Simulation summary

- MnFeCo in P-3m1, (10-13) surface: DFT (r2SCAN) E_surf 2.22 J/m2